Calculated properties

Y2Mo3Si4 [#14], r2SCAN cell and atomic positions, with b > a > c by r2SCAN + Boltzmann transport with a constant mean free path (remark: this method missed its lab check) => apparent carrier concentration from the magnitude of the mean Hall coefficient at 295 K 0.430 ×10²² cm⁻³, Hall-effect mobility at 295 K per nm of carrier mean free path 2.74 cm² V⁻¹ s⁻¹
HfO2(-111) (monoclinic, hydroxylated, 2.3 terminal OH nm⁻² + 2.3 bridging OH nm⁻²), surface Hf atom (bonded to 7 O; 1.6 Å below the adsorbate-free surface's top heavy atom) beside reacted SiMe3Cl (split into C3H9Si (on O) and Cl (on Hf)), surface coverage 0.76 nm⁻² by r2SCAN+rVV10 (remark: other products may be lower) => shortest Hf-O bond distance 2.05 Å, longest Hf-O bond distance 2.27 Å
elementary step CCHCHCHCH(C)O* + * → CCHCCHCH(C)O* + H* on Ru(10-15) by rev-vdW-DF2 => stretched C-H bond length in the TS geometry (bond breaking) 1.59 Å, magnitude of the imaginary frequency at the transition state in the rigid-slab approximation 846 cm⁻¹, q_Bader(ads) at the TS -2.01 e, zero-point vibrational energy correction to the forward reaction barrier -0.22 eV
a parallel bilayer of WSe2 in AbA BcB stacking, at +4% biaxial strain, sites lettered from the bottom, anions in capitals by HSE06 on r2SCAN+rVV10 geometries (remark: not checked against measurements) => calculated bandgap 1.03 eV
Ruddlesden-Popper Sr3Ti2O7 with 4 Ca for Sr in 2 formula units, lowest arrangement found, stress-free, space group Cmc21, the ideal Ruddlesden-Popper cell's axes a ≤ b by DFT (PBEsol) (remark: not checked against measurements; includes local shifts around the defects) => mean polar off-centring of titanium along the a axis 0.062 Å, average Ti polar off-centering along b 0.062 Å, average polar displacement of Ti along c 0.000 Å
interstitial H in amorphous Ga-Zn oxide (Ga:Zn = 1:1), 162-atom sample no. 7, Fermi level at the conduction band minimum, against ½H2 by DD-PBE0 (remark: a learned potential made the glass; the activation energy is too high, to judge by measurements) => ΔEf(min) + ΔEm(long-range) for charge state +1 1.48 eV
clean Cu(111), reaction thiophene → C4H3S* + H* (by C-H scission), 0.88 nm² periodic slab, gas held at 10 Pa by transition-state theory on optB88-vdW//r2SCAN+rVV10 (remark: r2SCAN+rVV10 missed its lab check on sticking probabilities; assumes that the H is carried off) => log10 of the net rate per site in s⁻¹ at 150 °C, ignoring competing reactions -8.1, log10 of the net rate per site in s⁻¹ at 250 °C, ignoring competing reactions -6.4, log10 of the net rate per site in s⁻¹ at 350 °C, ignoring competing reactions -5.2, log10 of the net rate per site in s⁻¹ at 450 °C, ignoring competing reactions -4.3
an isolated pair of neutral H and Hg atoms, lowest electronic state found, head-on collision, by centre-of-mass energy by scalar-relativistic LDA (remark: not checked against measurements) => r_min at 1 eV 1.295 Å, r_min at 3 eV 1.174 Å, r_min at 10 eV 0.982 Å, r_min at 30 eV 0.776 Å, r_min at 100 eV 0.556 Å, r_min at 300 eV 0.3811 Å
amorphous In-Ga-Zn oxide (In:Ga:Zn = 2:2:1), Zn atom (bonded to 4 O at 1.91 to 2.12 Å), defect-free, quenched sample 3 by r2SCAN meta-GGA (remark: such values missed their lab check; a learned potential made the glass) => C_Q (e²qQ/h) of ⁶⁷Zn 20.9 MHz, EFG tensor asymmetry 0.65
OSG (SiCOH) with one methyl group per Si atom (modeled as Si22C22O33H66), one HCl molecule, at one supercell's bottleneck, with a closest H–O contact of 1.96 Å and its centre 1.44 Å from the nearest atom of the empty host by r2SCAN+rVV10 (remark: the glass is a bond-switching model; a lower path may be missing; the top is approximate, as no saddle converged) => length of the jump through the saddle point 3.8 Å, max net atomic shift over the hop (glass atoms only) 2.5 Å, activation energy for that single hop out of the shallower well (coarser computational settings) 0.13 eV, Em of that single hop from its lower-energy site (coarser settings) 0.37 eV
AP-stacked bilayer SnSe2 along the sliding path from AbC AcB to AbC BaC, -4% equibiaxial strain, bottom-up stacking notation, uppercase anions by rev-vdW-DF2 (remark: the same calculation in r2SCAN+rVV10 missed its lab check; sensitive to the choice of valence shells) => shear soliton width (Frenkel-Kontorova model) 3.63 nm
amorphous InGaZnO_x (In/Ga/Zn molar ratio 5/1/6), Zn atom (bonded to 5 O; to 4 O without the defect; 3.94 Å from the defect) at interstitial H (charge -1; as a hydroxyl; nearest metals Zn at 2.4 Å, Zn at 2.5 Å, In at 2.5 Å, Zn at 2.5 Å and In at 2.9 Å) by HSE06 on r2SCAN geometries (remark: such values missed their lab check; a learned potential made the glass; metals trap two of the electrons, and in HSE06 such forms are almost never as stable as charge +1; includes a lasting rearrangement of the glass) => C_Q (e²qQ/h) of ⁶⁷Zn 8.8 MHz
PdCd [#123] by r2SCAN + SOC (remark: not checked against measurements) => areal ballistic conductance for transport normal to the (001) plane 0.812 ×10¹⁵ S/m², areal ballistic conductance for transport normal to the (100) plane 0.602 ×10¹⁵ S/m², areal ballistic conductance for transport normal to the (110) plane 0.514 ×10¹⁵ S/m², areal ballistic conductance for transport normal to the (101) plane 0.631 ×10¹⁵ S/m², areal ballistic conductance for transport normal to the (111) plane 0.609 ×10¹⁵ S/m², orientation-averaged ballistic conductance per unit area 0.631 ×10¹⁵ S/m²
elementary step CH2CHCHCCH2* + * → CH2CCHCCH2* + H* on Mo(111) by rev-vdW-DF2 => stretched C-H bond length in the TS geometry (bond breaking) 1.48 Å, magnitude of the imaginary frequency at the transition state in the rigid-slab approximation 1016 cm⁻¹, q_Bader(ads) at the TS -1.79 e, zero-point vibrational energy correction to the forward reaction barrier -0.18 eV
subsurface interstitial P under the Al-terminated γ-TiAl(110) surface, indices of the four-atom cell, 1.5 P atoms/nm², most stable site 2.15 to 5 Å deep by rev-vdW-DF2 (remark: metastable, as a structure with a displaced host atom lies over 1 eV lower) => maximum host-atom displacement 0.42 Å, deformation energy E_def of the host lattice 2.06 eV
gas-phase dissociative electron attachment e⁻ + ZrCl2(OtBu) → ZrCl2 + OtBu⁻ by PBE0-D3(BJ)//ωB97X-D3(BJ) (remark: not checked against measurements) => Eth (thermochemical, 0 K) 3.59 eV
reaction RhBr(CO)(g) → RhBr(g) + CO(g) by B2GP-PLYP-D3(BJ)//ωB97X-D3(BJ) (remark: not checked against measurements) => bond cleavage energy at 0 K 1.94 eV
amorphous WO3 with 4.1 OH per nm² (a model of tungsten's native oxide), butylphosphonic acid adsorbed, 1.46 nm² cell, gas at 10 Pa by transition-state theory on ωB97M-V//r2SCAN+rVV10 (remark: not checked against measurements; one patch of a glass that a learned potential made) => lg θeq for molecular adsorption at 250 °C, with no reactions considered -0.7
a-Si2N2O surface with 1.7 NH2 nm⁻², 3.4 OH nm⁻² and 3.4 NH nm⁻², PH3 adsorbed, 1.18 nm² periodic slab, gas held at 10 Pa by transition-state theory on optB88-vdW//r2SCAN+rVV10 (remark: not checked against measurements; one patch of a glass that a learned potential made; the slab has a lower form) => lg θeq for molecular adsorption at 250 °C, with no reactions considered -7.2
amorphous InGaZnO_x (In/Ga/Zn molar ratio 4/2/3), Zn atom (neighbours O at 1.95, 1.95, 1.98 and 1.99 Å; nearest metal Zn at 2.75 Å; 3.22 Å from the defect) at an O vacancy (charge +2; the missing O was bonded to 1 In, 2 Ga and 1 Zn; nearest metals In at 2.2 Å, Ga at 2.2 Å, Ga at 2.4 Å, Zn at 3.1 Å and Ga at 3.2 Å) by LAK ΔSCF on r2SCAN geometries (remark: not checked against measurements; a learned potential made the glass; the structure isn't a minimum in HSE06; without the cell's charged background, about 0.2 eV higher per unit of positive charge) => core-electron binding energy shift ΔCEBE of Zn 2p from the Zn mean in the defect-free film -0.23 eV
decomposition of surface-bound SiF2 to SiF* and F* on Ru/Si-terminated CsCl-type RuSi (110) by RPBE//rev-vdW-DF2 (remark: no saddle, and the path may rise further) => forward barrier on the proposed reaction coordinate, measured from the adsorbed reactant 0.88 eV, maximum energy along the proposed reaction path, relative to the gas-phase reactant -0.96 eV
InGaZnO4 [P2/m], vacancy of Zn, Ga and Zn ordered in rows, charge -1, spin 1/2, about Cs symmetry, nucleus: In with 6 O at 2.13 to 2.21 Å, 2.2 Å from the atom with the most spin by r2SCAN on HSE06 geometries (remark: this charge is never the stable one) => ¹¹⁵In nuclear quadrupole coupling constant 142 MHz, integrated spin magnetization in the atom's Voronoi volume -0.006 electrons
rutile tin dioxide, tin vacancy, charge -1, spin 1/2, about C1 symmetry, nucleus: Sn with 6 O at 2.04 to 2.09 Å, 4.13 Å from the atom with the most spin by HSE06 hybrid DFT (remark: the state is in doubt; the isotropic part lacks core polarization) => ¹¹⁹Sn isotropic hyperfine parameter 19.7 MHz, ¹¹⁹Sn dipolar hyperfine coupling T (A∥ = a_iso + 2T) -1.61 MHz
polar orthorhombic (Pca21) Hf0.5Zr0.5O2 with Sr on 6.25% of the cation sites and compensating vacancies on 3.12% of the O sites, (111) film at 0% biaxial strain, one quasi-random Hf15Zr15Sr2O62 cell by DFT (PBEsol) (remark: not checked against measurements) => one third of the trace of the static dielectric tensor at fixed strain 24.5, static relative permittivity εr along the film normal at constant strain 25.4, one third of the trace of the optical dielectric tensor 5.19, static dielectric constant for E ∥ a (long axis), clamped cell 22.0, static dielectric tensor component ε22 at constant strain 25.2, κ along the polar axis c (static, fixed strain) 26.3
bare monoclinic ZrO2(-111), etch step *Zr + *OH + HF(g) → *Zr-F + H2O(g) (HF turning OH into H2O; once the site has reacted with 1 HF), 1.33 nm² cell by r2SCAN+rVV10 (remark: other bonds change too) => zero-point correction to the adsorption energy before reaction 0.06 eV
free pair of neutral nickel and strontium atoms, most stable electronic state found, plus sign indicates excess positive charge on the Sr side by scalar-relativistic r2SCAN => electric dipole moment μ(r = 0.25 Å) 7.61 D, electric dipole moment μ(r = 0.3 Å) 4.70 D, electric dipole moment μ(r = 0.35 Å) 4.57 D, electric dipole moment μ(r = 0.4 Å) 3.86 D, electric dipole moment μ(r = 0.45 Å) 2.34 D, electric dipole moment μ(r = 0.5 Å) 1.68 D
CH3NH* → CH3* + NH* on the Si-terminated ZrSi2(021) surface (c < a < b) by optB88-vdW//rev-vdW-DF2 (remark: not checked against measurements) => ΔE of reaction with adsorbates at infinite separation -0.81 eV
SO2/monolayer MoS2, freestanding, molecular adsorbate, areal density 0.72 nm⁻² by rev-vdW-DF2//r2SCAN+rVV10 (remark: not checked against measurements) => adsorption energy E_ads (negative = exothermic) -0.22 eV
the gas-phase reaction Si(OMe)3(OiPr) → Si(OH)(OMe)3 + propene by transition-state theory on PBE0-D3(BJ) (remark: not checked against measurements) => log10(k∞/s⁻¹) at 200 °C -13.4, log10(k∞/s⁻¹) at 300 °C -8.7, log10(k∞/s⁻¹) at 400 °C -5.3
reaction of adsorbed hfac with adsorbed H2O2 to give adsorbed Hhfac and adsorbed OOH on Rh(111), Hhfac: hexafluoroacetylacetone (enol), hfac: hexafluoroacetylacetonate by harmonic transition-state theory on r2SCAN+rVV10//rev-vdW-DF2 (remark: the same calculation in rev-vdW-DF2 missed its lab check on barriers; a bond is so stretched that an adsorbate may be little more than its pieces; the slab's lower magnetic state isn't used) => 300 °C reverse rate constant per site at unit coverages, log10(k/s⁻¹) 9.6
molybdenum monocarbide [#187], vacancy-mediated migration of cobalt, occupying the C lattice site, associated with a missing C atom by optB86b-vdW on r2SCAN geometries (remark: not checked against measurements; activation energies built on it missed their lab check) => migration barrier Em (∥ [110]) 2.35 eV, upper-bound migration barrier for diffusion in the (001) plane 2.46 eV, upper bound on the barrier to 3D long-range migration, Em 3.98 eV, highest saddle-point energy for solute jumps, relative to the most stable solute–vacancy pair 2.35 eV
an isolated pair of neutral Sc and Te atoms, lowest electronic state found, relative to the separate atoms by scalar-relativistic Hartree-Fock (remark: not checked against measurements) => energy relative to the separated atoms at R = 0.6 Å 1058.2 eV, energy relative to the separated atoms at R = 0.7 Å 626.7 eV, energy relative to the separated atoms at R = 0.8 Å 398.5 eV, energy relative to the separated atoms at R = 0.9 Å 265.9 eV, energy relative to the separated atoms at R = 1 Å 182.7 eV, energy relative to the separated atoms at R = 1.1 Å 125.8 eV